DFT results

r²SCAN+rVV10 predicts that In₂Se₂S (No. 109) has a bulk modulus of 20 GPa.

r²SCAN+rVV10 predicts that IrOsSbTeSeS (No. 4) has a bulk modulus of 156 GPa.

r²SCAN gives Cu₅Ge (No. 12) a bulk modulus of 148 GPa.

r²SCAN+rVV10 predicts that cadmium thiogallate (CdGa₂S₄) has a bulk modulus of 46 GPa.

r²SCAN gives Ir₃Si₂ (No. 164) a bulk modulus of 264 GPa.

r²SCAN+rVV10 gives β-PdBi₂ a bulk modulus of 62 GPa.

r²SCAN predicts that Al₁₆AsP₁₅ (No. 10) has a bulk modulus of 88 GPa.

r²SCAN predicts that Ba₄MnIr₄Cu (No. 10) has a bulk modulus of 33 GPa.

PBEsol predicts that KTlLa₄O₄Te₃ (No. 107) has a bulk modulus of 42 GPa.

r²SCAN+rVV10 gives CdZn₃S₄ (No. 121) a bulk modulus of 76 GPa.

r²SCAN predicts that BaBe13 (P-6) has a bulk modulus of 68 GPa.

r²SCAN gives K3Li4Ba4Zn4InF24 (P-43m) a bulk modulus of 71 GPa.